DFT-PBE gives Pd₂BaPSb (P4mm) (remark: doubtful) a density of states N(E) averaged over approximately E_F ± 0.2 eV of 0.393 states/eV per atom.
DFT (LDA) gives ordered VS₀.₅Se₁.₅ (P3m1) a density of states N(E) averaged over approximately E_F ± 0.2 eV of 0.791 states/eV per atom, a spin polarisation in the vicinity of the Fermi level of -14.92 % and a highest spin moment of any atom of 0.484 μ_B.